First-principles data

- AuAl [P21/m], O at a vacancy of Au near Au on Al's site, replacing one 2e Al atom whose nearest neighbor is Au at 2.59 Å, cell with β = 92°: RPBE (remark: not checked against measurements) formation energy relative to that of interstitial O next to a vacancy of Al, vacancy on the 2e Al site whose nearest neighbor is Au at 2.59 Å -0.98 eV